DFT results

Calculations on Mg in place of Zn paired with Mg in place of Zn at the 180° domain wall on (21-30) in wurtzite ZnO (an IDB* with a kink every 2½ cells, whose step moves those kinks, charge 0, defect at (0.333, 0.667, 0) and (-0.667, -0.333, 0) of the non-polar parent's cell, one defect per 89 Å² of wall) with LDA on r²SCAN+rVV10 geometries (remark: not checked against measurements) yield a highest overall climb for the wall to pass the defect (easier direction) of 0.557 eV, a highest overall climb for the wall to pass the defect (harder direction) of 0.558 eV and a barrier for the same area of wall without the defect of 0.524 eV.
With LDA on r²SCAN+rVV10 geometries, we obtain for N-for-O substitution at the (010)-plane 180° ferroelectric domain wall in o-phase (Pca2_1) Hf₀.₅Zr₀.₅O₂ (with the tetragonal pattern kept and the polar layers in register, cations ordered in planes that alternate along c, at -1% biaxial strain across the polar axis, charge -1, defect at (0.25, 0.75, 0.25) of the non-polar parent's cell, 3-fold O site, one defect per 53 Å² of wall, wall moving with oxygen staying in its cation tetrahedron) (remark: not checked against measurements; the wall slides freely from some places; uncorrected for its images' field, which can attract the wall) a highest overall climb for the wall to pass the defect (easier direction) of 0.532 eV and a highest overall climb for the wall to pass the defect (harder direction) of 0.561 eV.
Calculations on Si-for-Hf substitution at the (010)-plane 180° ferroelectric domain wall in o-phase (Pca2_1) Hf₀.₅Zr₀.₅O₂ (polar layers in register with the tetragonal pattern kept, cation planes alternating along c, -2% biaxial strain normal to the polar axis, 0 charge state, defect at non-polar parent-cell coordinates (0, 0, 0), one defect per 53 Å² wall area, wall motion without O leaving its cation tetrahedron) with LDA on r²SCAN+rVV10 geometries (remark: not checked against measurements; the wall slides freely from some places) yield a highest overall climb for the wall to pass the defect (easier direction) of 0.857 eV and a highest overall climb for the wall to pass the defect (harder direction) of 0.869 eV.